Relaxed structures from a DFT study of La on Ag's site at the coherent twin boundary on (111) in Ag (Fm-3m)

They can include metastable forms, forms that only their symmetry keeps from distorting, and reference structures, such as a clean host or a free molecule. Many lattices were held, and may come from another functional. Learned potentials proposed many of the starting structures, and made any amorphous part.

A periodic cell with the fault and a point defect at one site (167 Ag and 1 La atoms), relaxed in r2SCAN:
168
Lattice="8.7106 -5.0291 0 0 10.0582 0 0 0 33.2291" pbc="T T T"
Ag 5.768 -3.33 2.278
Ag 7.258 -0.852 2.335
Ag 1.456 -0.841 2.292
Ag 4.344 -0.83 2.335
Ag 0 1.681 2.292
Ag 2.943 1.699 2.278
Ag 5.82 1.683 2.335
Ag 1.453 4.177 2.335
Ag 4.367 4.199 2.335
Ag 7.255 4.188 2.292
Ag 0 6.66 2.278
Ag 2.891 6.712 2.335
Ag 7.193 -4.153 4.587
Ag 1.517 0.876 4.587
Ag 0 8.306 4.587
Ag 2.861 -1.652 4.734
Ag 5.773 -1.665 4.695
Ag 7.266 0.803 4.695
Ag 4.382 0.862 4.695
Ag 0 3.304 4.734
Ag 2.938 3.364 4.695
Ag 5.85 3.377 4.734
Ag 1.444 5.832 4.695
Ag 4.328 5.891 4.695
Ag 4.32 -2.494 7.103
Ag 7.166 -2.436 7.103
La 0 0 7.103
Ag 3.018 0.042 7.103
Ag 5.807 0 7.103
Ag 7.238 2.395 7.103
Ag 4.391 2.535 7.103
Ag 1.545 2.593 7.103
Ag 0 4.988 7.103
Ag 2.904 5.029 7.103
Ag 5.693 5.071 7.103
Ag 1.473 7.424 7.103
Ag 2.861 -1.652 9.471
Ag 5.773 -1.665 9.51
Ag 7.266 0.803 9.51
Ag 4.382 0.862 9.51
Ag 0 3.304 9.471
Ag 2.938 3.364 9.51
Ag 5.85 3.377 9.471
Ag 1.444 5.832 9.51
Ag 4.328 5.891 9.51
Ag 7.193 -4.153 9.618
Ag 1.517 0.876 9.618
Ag 0 8.306 9.618
Ag 5.768 -3.33 11.927
Ag 7.258 -0.852 11.87
Ag 1.456 -0.841 11.913
Ag 4.344 -0.83 11.87
Ag 0 1.681 11.913
Ag 2.943 1.699 11.927
Ag 5.82 1.683 11.87
Ag 1.453 4.177 11.87
Ag 4.367 4.199 11.87
Ag 7.255 4.188 11.913
Ag 0 6.66 11.927
Ag 2.891 6.712 11.87
Ag 5.807 0 14.244
Ag 2.904 5.029 14.244
Ag 4.339 -2.505 14.266
Ag 7.255 -2.514 14.256
Ag 0 0 14.266
Ag 2.906 0.003 14.256
Ag 1.456 2.515 14.256
Ag 4.372 2.524 14.266
Ag 7.26 2.511 14.256
Ag 0 5.01 14.266
Ag 5.805 5.032 14.256
Ag 1.45 7.54 14.256
Ag 7.258 -4.19 16.622
Ag 2.898 -1.673 16.624
Ag 5.807 -1.676 16.617
Ag 1.453 0.839 16.622
Ag 4.356 0.838 16.617
Ag 7.259 0.837 16.617
Ag 0 3.347 16.624
Ag 2.904 3.353 16.617
Ag 5.812 3.356 16.624
Ag 1.452 5.867 16.617
Ag 4.355 5.867 16.617
Ag 0 8.381 16.622
Ag 5.807 -3.352 18.985
Ag 1.449 -0.837 18.989
Ag 4.355 -0.839 18.983
Ag 7.26 -0.838 18.983
Ag 0 1.674 18.989
Ag 2.904 1.677 18.985
Ag 5.807 1.677 18.983
Ag 1.451 4.191 18.983
Ag 4.356 4.19 18.983
Ag 7.261 4.192 18.989
Ag 0 6.705 18.985
Ag 2.904 6.706 18.983
Ag 4.355 -2.515 21.349
Ag 7.259 -2.514 21.348
Ag 2.904 -0.001 21.348
Ag 5.807 0 21.345
Ag 1.452 2.515 21.348
Ag 4.355 2.515 21.349
Ag 7.258 2.514 21.348
Ag 0 5.029 21.349
Ag 2.904 5.029 21.345
Ag 5.807 5.029 21.348
Ag 1.453 7.543 21.348
Ag 0 0 21.356
Ag 7.257 -4.19 23.717
Ag 2.903 -1.676 23.717
Ag 5.808 -1.675 23.717
Ag 1.453 0.839 23.717
Ag 4.356 0.837 23.717
Ag 7.257 0.838 23.717
Ag 0 3.352 23.717
Ag 2.903 3.354 23.717
Ag 5.808 3.353 23.717
Ag 1.453 5.867 23.717
Ag 4.354 5.866 23.717
Ag 0 8.38 23.717
Ag 4.355 -2.515 26.085
Ag 7.259 -2.514 26.086
Ag 0 0 26.079
Ag 2.904 -0.001 26.086
Ag 5.807 0 26.089
Ag 1.452 2.515 26.086
Ag 4.355 2.515 26.085
Ag 7.258 2.514 26.086
Ag 0 5.029 26.085
Ag 2.904 5.029 26.089
Ag 5.807 5.029 26.086
Ag 1.453 7.543 26.086
Ag 5.807 -3.352 28.449
Ag 1.449 -0.837 28.445
Ag 0 1.674 28.445
Ag 2.904 1.677 28.449
Ag 7.261 4.192 28.445
Ag 0 6.705 28.449
Ag 4.355 -0.839 28.452
Ag 7.26 -0.838 28.452
Ag 5.807 1.677 28.452
Ag 1.451 4.191 28.452
Ag 4.356 4.19 28.452
Ag 2.904 6.706 28.452
Ag 7.258 -4.19 30.812
Ag 2.898 -1.673 30.81
Ag 5.807 -1.676 30.817
Ag 1.453 0.839 30.812
Ag 4.356 0.838 30.817
Ag 7.259 0.837 30.817
Ag 0 3.347 30.81
Ag 2.904 3.353 30.817
Ag 5.812 3.356 30.81
Ag 1.452 5.867 30.817
Ag 4.355 5.867 30.817
Ag 0 8.381 30.812
Ag 4.339 -2.505 33.168
Ag 7.255 -2.514 33.178
Ag 0 0 33.168
Ag 2.906 0.003 33.178
Ag 5.807 0 33.19
Ag 1.456 2.515 33.178
Ag 4.372 2.524 33.168
Ag 7.26 2.511 33.178
Ag 0 5.01 33.168
Ag 2.904 5.029 33.19
Ag 5.805 5.032 33.178
Ag 1.45 7.54 33.178

A periodic cell with the fault and a point defect at one site (167 Ag and 1 La atoms), relaxed in r2SCAN:
168
Lattice="8.7106 -5.0291 0 0 10.0582 0 0 0 33.2291" pbc="T T T"
Ag 8.647 -3.316 2.226
Ag 2.968 1.713 2.226
Ag 1.452 9.146 2.226
Ag 5.785 -3.337 2.322
Ag 4.328 -0.822 2.348
Ag 7.234 -0.827 2.322
Ag 5.829 1.692 2.322
Ag 1.452 4.159 2.348
Ag 4.38 4.202 2.322
Ag 7.286 4.207 2.348
Ag 0.003 6.678 2.322
Ag 2.901 6.678 2.322
Ag 5.806 -1.676 4.727
Ag 8.653 -1.58 4.726
La 1.452 0.838 4.734
Ag 4.467 0.84 4.726
Ag 7.259 0.838 4.724
Ag 8.656 3.255 4.726
Ag 2.961 3.449 4.726
Ag 5.808 3.353 4.727
Ag 1.452 5.866 4.727
Ag 4.355 5.867 4.724
Ag 7.147 5.869 4.726
Ag 2.958 8.284 4.726
Ag 7.285 -2.529 7.116
Ag 5.829 -0.01 7.132
Ag 8.708 0.024 7.132
Ag 4.33 2.5 7.116
Ag 7.239 2.501 7.132
Ag 5.785 5.019 7.132
Ag 2.906 5.053 7.132
Ag 4.375 7.53 7.132
Ag 1.452 7.573 7.116
Ag 2.974 -0.041 7.229
Ag 1.452 2.596 7.229
Ag 8.64 4.988 7.229
Ag 7.239 -4.179 9.54
Ag 5.801 -1.673 9.5
Ag 8.691 -1.665 9.54
Ag 1.452 0.838 9.516
Ag 4.375 0.85 9.54
Ag 7.259 0.838 9.507
Ag 2.924 3.364 9.54
Ag 5.813 3.356 9.5
Ag 1.452 5.86 9.5
Ag 4.355 5.867 9.507
Ag 0 8.359 9.54
Ag 2.903 8.359 9.54
Ag 5.801 -3.346 11.886
Ag 1.452 -0.837 11.884
Ag 4.353 -0.837 11.885
Ag 7.25 -0.836 11.886
Ag 0.001 1.676 11.884
Ag 2.902 1.676 11.884
Ag 5.813 1.683 11.886
Ag 1.452 4.188 11.885
Ag 4.364 4.193 11.886
Ag 7.261 4.192 11.885
Ag 0.003 6.697 11.886
Ag 2.901 6.697 11.886
Ag 4.353 -2.513 14.249
Ag 7.259 -2.515 14.247
Ag 0.001 0.001 14.249
Ag 2.903 0.001 14.249
Ag 5.805 0.002 14.249
Ag 1.452 2.513 14.249
Ag 4.355 2.514 14.247
Ag 7.261 2.516 14.249
Ag 0 5.026 14.249
Ag 2.904 5.026 14.249
Ag 5.809 5.031 14.249
Ag 1.452 7.544 14.247
Ag 7.26 -4.191 16.614
Ag 2.903 -1.676 16.614
Ag 5.807 -1.677 16.612
Ag 1.452 0.838 16.612
Ag 4.354 0.838 16.614
Ag 7.259 0.838 16.611
Ag 0 3.352 16.614
Ag 2.903 3.352 16.614
Ag 5.807 3.353 16.612
Ag 1.452 5.868 16.612
Ag 4.355 5.867 16.611
Ag 0.001 8.383 16.614
Ag 5.807 -3.353 18.976
Ag 1.452 -0.836 18.978
Ag 4.356 -0.839 18.977
Ag 7.259 -0.838 18.976
Ag 0.002 1.675 18.978
Ag 2.902 1.675 18.978
Ag 5.807 1.676 18.976
Ag 1.452 4.192 18.977
Ag 4.355 4.191 18.976
Ag 7.258 4.19 18.977
Ag 0 6.706 18.976
Ag 2.904 6.706 18.976
Ag 4.355 -2.516 21.341
Ag 7.26 -2.515 21.34
Ag -0.001 0 21.34
Ag 2.904 0 21.34
Ag 5.808 0 21.341
Ag 1.452 2.515 21.34
Ag 4.354 2.514 21.34
Ag 7.259 2.514 21.341
Ag -0.001 5.03 21.341
Ag 2.904 5.03 21.341
Ag 5.806 5.03 21.341
Ag 1.452 7.545 21.34
Ag 2.904 -1.676 23.709
Ag 5.808 -1.677 23.708
Ag 1.452 0.838 23.702
Ag 4.356 0.837 23.709
Ag 7.259 0.838 23.712
Ag 0.001 3.353 23.709
Ag 2.903 3.353 23.709
Ag 5.806 3.352 23.708
Ag 8.71 3.353 23.709
Ag 1.452 5.868 23.708
Ag 4.355 5.867 23.712
Ag 7.259 5.866 23.709
Ag 4.356 -2.514 26.078
Ag 7.259 -2.515 26.076
Ag 0.002 0.001 26.073
Ag 2.901 0.001 26.073
Ag 5.807 -0.001 26.078
Ag 1.452 2.512 26.073
Ag 4.355 2.514 26.076
Ag 7.258 2.515 26.078
Ag 0.001 5.03 26.078
Ag 2.902 5.03 26.078
Ag 5.807 5.028 26.078
Ag 1.452 7.544 26.076
Ag 5.807 -3.353 28.441
Ag 1.452 -0.839 28.441
Ag 4.35 -0.835 28.438
Ag 7.259 -0.838 28.441
Ag 0 1.677 28.441
Ag 2.904 1.677 28.441
Ag 5.807 1.676 28.441
Ag 1.452 4.185 28.438
Ag 4.355 4.191 28.441
Ag 7.264 4.194 28.438
Ag 0 6.706 28.441
Ag 2.904 6.706 28.441
Ag 7.257 -4.189 30.807
Ag 5.793 -1.669 30.795
Ag 8.708 -1.676 30.807
Ag 1.452 0.838 30.8
Ag 4.357 0.84 30.807
Ag 7.259 0.838 30.81
Ag 2.906 3.353 30.807
Ag 5.821 3.361 30.795
Ag 1.452 5.852 30.795
Ag 4.355 5.867 30.81
Ag 0.001 8.379 30.807
Ag 2.903 8.379 30.807
Ag 7.223 -2.494 33.139
Ag 4.391 2.535 33.139
Ag 1.452 7.503 33.139
Ag 2.907 -0.002 33.154
Ag 5.799 0.006 33.185
Ag 8.709 -0.01 33.185
Ag 1.452 2.519 33.154
Ag 7.268 2.518 33.185
Ag 2.905 5.02 33.185
Ag 5.815 5.035 33.185
Ag 8.707 5.027 33.154
Ag 4.346 7.547 33.185

A periodic cell with the fault and a point defect at one site (167 Ag and 1 La atoms), relaxed in r2SCAN:
168
Lattice="8.7106 -5.0291 0 0 10.0582 0 0 0 33.2291" pbc="T T T"
Ag 5.807 -3.353 2.354
Ag 8.598 -3.353 2.353
Ag 4.412 -0.935 2.353
Ag 7.259 -0.838 2.353
La 2.904 1.676 2.354
Ag 5.919 1.676 2.353
Ag 7.259 4.191 2.353
Ag 1.396 4.288 2.353
Ag 4.411 4.288 2.353
Ag 0 6.705 2.354
Ag 2.904 6.706 2.353
Ag 1.396 9.123 2.353
Ag 2.904 -1.644 4.733
Ag 0.028 3.337 4.733
Ag 5.779 3.337 4.733
Ag 5.832 -1.688 4.759
Ag 7.282 0.822 4.759
Ag 8.685 3.341 4.759
Ag 1.454 5.895 4.759
Ag 4.353 5.895 4.759
Ag 7.236 5.851 4.759
Ag 1.385 0.8 4.857
Ag 4.422 0.8 4.857
Ag 2.904 3.43 4.857
Ag 4.358 -2.505 7.129
Ag 7.266 -2.521 7.129
Ag 7.252 2.508 7.129
Ag 0.01 5.026 7.129
Ag 5.798 5.026 7.129
Ag 1.449 7.553 7.129
Ag 2.904 -0.003 7.159
Ag 5.843 -0.021 7.177
Ag 1.449 2.516 7.159
Ag 4.358 2.516 7.159
Ag 8.675 5.008 7.177
Ag 2.904 5.07 7.177
Ag 7.254 -4.187 9.518
Ag 5.806 -1.683 9.518
Ag 8.707 -1.674 9.509
Ag 1.451 0.837 9.516
Ag 4.357 0.837 9.516
Ag 7.264 0.842 9.518
Ag 2.904 3.354 9.516
Ag 5.811 3.355 9.509
Ag 1.446 5.87 9.518
Ag 4.362 5.87 9.518
Ag 0.001 8.375 9.518
Ag 2.904 8.377 9.509
Ag 5.807 -3.353 11.885
Ag 1.454 -0.838 11.879
Ag 4.353 -0.838 11.879
Ag 7.257 -0.837 11.875
Ag 0.001 1.678 11.879
Ag 2.904 1.676 11.878
Ag 5.806 1.678 11.879
Ag 1.451 4.189 11.879
Ag 4.356 4.189 11.879
Ag 7.26 4.192 11.875
Ag 0 6.705 11.885
Ag 2.904 6.704 11.875
Ag 4.354 -2.515 14.242
Ag 7.26 -2.513 14.242
Ag 0.001 0 14.243
Ag 2.904 0.002 14.245
Ag 5.806 0 14.243
Ag 1.453 2.514 14.245
Ag 4.354 2.514 14.245
Ag 7.258 2.516 14.242
Ag -0.001 5.028 14.242
Ag 2.904 5.028 14.243
Ag 5.808 5.028 14.242
Ag 1.453 7.544 14.242
Ag 7.259 -4.19 16.604
Ag 2.904 -1.677 16.607
Ag 5.806 -1.677 16.604
Ag 1.453 0.839 16.608
Ag 4.354 0.839 16.608
Ag 7.259 0.839 16.604
Ag 0 3.353 16.607
Ag 2.904 3.352 16.608
Ag 5.807 3.353 16.607
Ag 1.451 5.867 16.604
Ag 4.356 5.867 16.604
Ag 0.001 8.381 16.604
Ag 5.807 -3.353 18.969
Ag 1.451 -0.838 18.969
Ag 4.356 -0.838 18.969
Ag 7.259 -0.838 18.969
Ag 0 1.676 18.969
Ag 2.904 1.676 18.969
Ag 5.807 1.676 18.969
Ag 1.452 4.191 18.969
Ag 4.355 4.191 18.969
Ag 7.259 4.191 18.969
Ag 0 6.705 18.969
Ag 2.904 6.705 18.969
Ag 4.356 -2.514 21.333
Ag 7.259 -2.515 21.333
Ag 0 0 21.333
Ag 2.904 0.001 21.33
Ag 5.808 0 21.333
Ag 1.453 2.514 21.33
Ag 4.354 2.514 21.33
Ag 7.259 2.514 21.333
Ag 0.001 5.03 21.333
Ag 2.904 5.03 21.333
Ag 5.807 5.03 21.333
Ag 1.451 7.544 21.333
Ag 2.904 -1.676 23.698
Ag 5.808 -1.676 23.701
Ag 1.454 0.839 23.696
Ag 4.353 0.839 23.696
Ag 7.259 0.837 23.701
Ag 0.001 3.352 23.698
Ag 2.904 3.35 23.696
Ag 5.806 3.352 23.698
Ag 8.709 3.353 23.701
Ag 1.453 5.868 23.701
Ag 4.354 5.868 23.701
Ag 7.259 5.866 23.701
Ag 4.355 -2.514 26.067
Ag 7.259 -2.515 26.067
Ag 0.005 0.003 26.063
Ag 2.904 -0.001 26.066
Ag 5.802 0.003 26.063
Ag 1.451 2.515 26.066
Ag 4.356 2.515 26.066
Ag 7.259 2.514 26.067
Ag 0 5.029 26.067
Ag 2.904 5.023 26.063
Ag 5.807 5.029 26.067
Ag 1.452 7.544 26.067
Ag 5.807 -3.353 28.435
Ag 8.709 -3.35 28.432
Ag 4.354 -0.841 28.432
Ag 7.245 -0.83 28.419
Ag 2.904 1.676 28.424
Ag 5.809 1.679 28.432
Ag 1.449 4.191 28.432
Ag 4.358 4.191 28.432
Ag 7.273 4.199 28.419
Ag 0 6.705 28.435
Ag 2.904 6.689 28.419
Ag 1.453 9.217 28.432
Ag 7.267 -4.185 30.812
Ag 5.798 -1.673 30.812
Ag 8.674 -1.655 30.763
Ag 1.448 0.836 30.78
Ag 4.359 0.836 30.78
Ag 7.251 0.844 30.812
Ag 2.904 3.357 30.78
Ag 5.844 3.374 30.763
Ag 1.45 5.857 30.812
Ag 4.357 5.857 30.812
Ag 2.904 8.339 30.763
Ag 0.009 8.386 30.812
Ag 2.904 -0.076 33.079
Ag 1.386 2.552 33.079
Ag 4.421 2.552 33.079
Ag 7.236 -2.499 33.177
Ag 0.028 0.016 33.203
Ag 5.779 0.016 33.203
Ag 8.686 0.012 33.177
Ag 7.281 2.53 33.177
Ag 2.904 4.997 33.203
Ag 5.832 5.041 33.177
Ag 1.454 7.516 33.177
Ag 4.353 7.516 33.177

A periodic cell with the fault and a point defect at one site (167 Ag and 1 La atoms), relaxed in r2SCAN:
168
Lattice="8.7106 -5.0291 0 0 10.0582 0 0 0 33.2291" pbc="T T T"
Ag 5.834 -3.368 2.361
Ag 4.377 -0.853 2.386
Ag 7.261 -0.812 2.386
Ag 2.876 1.661 2.361
Ag 5.783 1.665 2.386
Ag 1.45 4.217 2.386
Ag 4.334 4.176 2.386
Ag 0 6.737 2.361
Ag 2.928 6.694 2.386
Ag 1.517 -0.876 2.485
Ag 0 1.752 2.485
Ag 7.193 4.153 2.485
Ag 7.255 -4.189 4.783
Ag 2.94 -1.697 4.8
Ag 5.816 -1.68 4.752
Ag 1.455 0.84 4.783
Ag 4.348 0.832 4.752
Ag 7.257 0.848 4.752
Ag 2.894 3.349 4.752
Ag 5.771 3.332 4.8
Ag 0 3.395 4.8
Ag 1.453 5.877 4.752
Ag 4.363 5.861 4.752
Ag 0 8.378 4.783
Ag 4.369 -2.522 7.147
Ag 7.26 -2.512 7.135
Ag 0 0 7.142
Ag 2.905 -0.002 7.135
Ag 5.807 0 7.132
Ag 1.451 2.517 7.135
Ag 4.342 2.507 7.147
Ag 7.256 2.514 7.135
Ag 0 5.045 7.147
Ag 2.904 5.029 7.132
Ag 5.805 5.027 7.135
Ag 1.455 7.543 7.135
Ag 7.259 -4.191 9.503
Ag 2.904 -1.677 9.502
Ag 5.81 -1.676 9.506
Ag 1.452 0.838 9.503
Ag 4.354 0.836 9.506
Ag 7.257 0.841 9.506
Ag 0 3.353 9.502
Ag 2.901 3.353 9.506
Ag 5.807 3.353 9.502
Ag 1.453 5.87 9.506
Ag 4.357 5.865 9.506
Ag 0 8.382 9.503
Ag 5.807 -3.353 11.87
Ag 1.451 -0.837 11.869
Ag 4.355 -0.839 11.868
Ag 7.26 -0.838 11.868
Ag 0 1.675 11.869
Ag 2.903 1.676 11.87
Ag 5.806 1.677 11.868
Ag 1.45 4.191 11.868
Ag 4.356 4.19 11.868
Ag 7.26 4.192 11.869
Ag 0 6.706 11.87
Ag 2.904 6.707 11.868
Ag 4.355 -2.514 14.234
Ag 7.259 -2.515 14.231
Ag 0 0 14.236
Ag 2.903 0 14.231
Ag 5.807 0 14.228
Ag 1.452 2.514 14.231
Ag 4.355 2.515 14.234
Ag 7.259 2.515 14.231
Ag 0 5.029 14.234
Ag 2.904 5.029 14.228
Ag 5.807 5.029 14.231
Ag 1.452 7.544 14.231
Ag 7.259 -4.191 16.596
Ag 2.903 -1.676 16.597
Ag 5.808 -1.675 16.595
Ag 1.452 0.838 16.596
Ag 4.356 0.837 16.595
Ag 7.257 0.838 16.595
Ag 0 3.352 16.597
Ag 2.903 3.354 16.595
Ag 5.808 3.353 16.597
Ag 1.453 5.867 16.595
Ag 4.354 5.866 16.595
Ag 0 8.381 16.596
Ag 5.806 -3.352 18.958
Ag 1.45 -0.837 18.96
Ag 4.355 -0.838 18.961
Ag 7.258 -0.838 18.961
Ag 0 1.675 18.96
Ag 2.905 1.677 18.958
Ag 5.808 1.676 18.961
Ag 1.452 4.191 18.961
Ag 4.355 4.192 18.961
Ag 7.26 4.192 18.96
Ag 0 6.704 18.958
Ag 2.903 6.705 18.961
Ag 4.354 -2.514 21.324
Ag 7.258 -2.516 21.321
Ag 0 0 21.326
Ag 2.903 0.001 21.321
Ag 5.807 0 21.325
Ag 1.452 2.513 21.321
Ag 4.356 2.515 21.324
Ag 7.26 2.515 21.321
Ag 0 5.028 21.324
Ag 2.904 5.029 21.325
Ag 5.808 5.03 21.321
Ag 1.45 7.544 21.321
Ag 7.258 -4.191 23.693
Ag 2.899 -1.674 23.688
Ag 5.807 -1.677 23.692
Ag 1.452 0.839 23.693
Ag 4.355 0.838 23.692
Ag 7.259 0.838 23.692
Ag 0 3.347 23.688
Ag 2.903 3.352 23.692
Ag 5.812 3.355 23.688
Ag 1.452 5.868 23.692
Ag 4.356 5.867 23.692
Ag 0 8.381 23.693
Ag 4.342 -2.507 26.049
Ag 4.369 2.523 26.049
Ag 0 5.013 26.049
Ag 7.256 -2.514 26.061
Ag 0 0 26.054
Ag 2.906 0.002 26.061
Ag 5.807 0 26.065
Ag 1.455 2.515 26.061
Ag 7.26 2.512 26.061
Ag 2.904 5.029 26.065
Ag 5.805 5.031 26.061
Ag 1.451 7.541 26.061
Ag 5.771 -3.332 28.393
Ag 1.456 -0.84 28.409
Ag 4.348 -0.832 28.44
Ag 7.257 -0.848 28.44
Ag 0 1.681 28.409
Ag 2.94 1.697 28.393
Ag 5.816 1.68 28.44
Ag 1.453 4.181 28.44
Ag 4.363 4.197 28.44
Ag 7.255 4.189 28.409
Ag 0 6.664 28.393
Ag 2.894 6.709 28.44
Ag 7.194 -4.153 30.707
Ag 1.517 0.876 30.707
Ag 0 8.307 30.707
Ag 2.876 -1.661 30.832
Ag 5.783 -1.665 30.806
Ag 7.261 0.811 30.806
Ag 4.377 0.854 30.806
Ag 0 3.321 30.832
Ag 2.928 3.364 30.806
Ag 5.834 3.368 30.832
Ag 1.449 5.84 30.806
Ag 4.333 5.883 30.806
Ag 4.355 -2.515 33.211
Ag 7.203 -2.418 33.21
La 0 0 33.211
Ag 3.016 0 33.21
Ag 5.807 0 33.211
Ag 7.203 2.417 33.21
Ag 4.355 2.515 33.211
Ag 1.508 2.612 33.21
Ag 0 5.029 33.211
Ag 2.904 5.029 33.211
Ag 5.695 5.029 33.21
Ag 1.508 7.447 33.21
